First-principles data

single gas-phase pair of neutral O and In atoms, lowest electronic state found, relative to the separate atoms by scalar-relativistic r2SCAN (remark: not checked against measurements) => two-body interaction energy at 0.5 Å separation 800.3 eV, two-body interaction energy at 0.6 Å separation 443.6 eV, two-body interaction energy at 0.7 Å separation 257.3 eV, two-body interaction energy at 0.8 Å separation 155.2 eV, two-body interaction energy at 0.9 Å separation 95.96 eV, two-body interaction energy at 1 Å separation 59.97 eV
the gas-phase reaction WO2Br2 → WO2Br + Br by a collision-limit estimate on PBE0-D3(BJ) (remark: not checked against measurements) => log10 k∞ (s⁻¹), upper bound, 200 °C -24.7, log10 k∞ (s⁻¹), upper bound, 300 °C -17.3, log10 k∞ (s⁻¹), upper bound, 400 °C -12.2
the gas-phase reaction [In(NEt2)3]2 → 2 In(NEt2)3 by PBE0-D3(BJ) (remark: not checked against measurements) => dissociation enthalpy at 298 K 172.3 kJ/mol, reaction entropy at 298 K and 1 bar 275 J/(mol K)
amorphous HfO2 with 6.7 OH/nm², reaction O-H* + HfCl4 → O-HfCl3* + HCl at a full inhibitor layer of butanethiol (bound by BuSH + OH* → C4H9S* + H2O; 3.3 per nm²), less one molecule per cell,, 1.19 nm² cell by ωB97M-V//r2SCAN+rVV10 (remark: not checked against measurements; one patch of a glass that a learned potential made) => E(adsorbed products) − E(separated reactants) -1.32 eV
the reaction NH3* + O* → NH2* + OH* on Ru(0001) precovered with 5.9 O per nm², 1.02 nm² cell by rev-vdW-DF2 (remark: this method missed its lab check on clean surfaces' barriers) => ETS − EIS, with the reactants adsorbed separately as the initial state 1.26 eV, Ea of the reverse step, with the products adsorbed apart as the reference 0.41 eV, change in transition-state energy from the clean surface, with both energies relative to the gas 0.42 eV
amorphous InGaZnO4 with a low mass density of 5.24 g cm⁻³, O atom (bonded to 1 In, 1 Ga and 2 Zn; 2.89 Å from the defect) at interstitial H (charge -1; as a hydroxyl; nearest metals Zn at 2.7 Å, In at 2.7 Å, Ga at 3.0 Å, Ga at 3.1 Å and In at 3.2 Å) by LAK on r2SCAN geometries (remark: such values missed their lab check; a learned potential made the glass; metals trap two of the electrons, and in HSE06 such forms are almost never as stable as charge +1; includes a lasting rearrangement of the glass) => C_Q(¹⁷O) -2.92 MHz
Mn adatom on free-standing DV-graphene by RPBE on r2SCAN+rVV10 geometries (remark: the same calculation in r2SCAN+rVV10 missed its lab check) => adsorption energy at the most stable site, relative to the isolated atom (positive = bound) 4.03 eV, transition-state energy relative to the isolated atom, for passage through the sheet -3.71 eV, most favorable site energy, adatom on the perfect sheet as reference -4.27 eV, transition-state energy for passing through the sheet, relative to an adatom on the pristine sheet -3.95 eV
gas-phase dissociative electron attachment e⁻ + MoO2Cl2(NMe3) → MoO2Cl(NMe3)⁻ + Cl by B2GP-PLYP-D3(BJ)//ωB97X-D3(BJ) (remark: not checked against measurements; a ground state's spin is unsure) => Eth (thermochemical, 0 K) 2.69 eV
Langmuir–Hinshelwood reaction between C6H6* and O* giving cyclo[CCHCHCHCHCH]* and OH* on Mo(111) by r2SCAN+rVV10//rev-vdW-DF2 (remark: the same calculation in rev-vdW-DF2 missed its lab check) => ETS − EIS, with the reactants adsorbed separately as the initial state 1.29 eV
Zn(C2H5) adsorbed on the Co (0001) facet by RPBE//rev-vdW-DF2 (remark: the same calculation in rev-vdW-DF2 missed its lab check) => formation energy, ΔE_form, using solid Zn, CH4 gas and H2 gas as references 1.13 eV
AlN(0001) with every outermost Al atom capped, 75% by NH2 and 25% by NH3, methoxo(methyl)bis(methylcyclopentadienyl)hafnium adsorbed, 1.00 nm² cell, gas at 10 Pa by transition-state theory on optB88-vdW//r2SCAN+rVV10 (remark: not checked against measurements; the polar slab has an unscreened field) => log10 θ_mol,eq (fractional, non-reactive) at 250 °C -5.0
hydroxylated (0001) slab of wurtzite ZnO (bridging OH: 5.6 nm⁻²), C atom (in C2H6In; bonded to 3 H and In; one of 2 alike) of reacted InMe3 (split into C2H6In (on O) and CH3 (on Zn)), coverage 0.92 per nm² by r2SCAN ΔSCF on r2SCAN+rVV10 geometries (remark: not checked against measurements; the slab has an unscreened polarization field; other products may be lower) => ΔEB(C 1s) relative to gas-phase TMIn (C bound to 3 H and In) -2.48 eV, initial-state part of the C 1s shift (relative to C bonded to 3 H and In in gaseous InMe3) -1.48 eV, final-state (screening) part of the C 1s shift (relative to C bonded to 3 H and In in gaseous InMe3) -1.00 eV